Computed values

a mean-field microkinetic model on r2SCAN+rVV10//rev-vdW-DF2 (worse than guessing on published processes) run on thermal atomic layer deposition of rhodium on Rh(111) with (EtCp)Rh(CHD) followed by HI and then H₂, doses: 10 Pa for 2 s then 100 Pa for 10 s then 100 Pa for 10 s, with 5 s purges, chd: 1,3-cyclohexadiene (remark: this model missed its lab check; the model has no sink for the precursor's carbon, so any that stays limits growth; the slab's lower magnetic state isn't used) finished: minimum temperature of the ALD window, scanned from 50 to 400 °C = 300 °C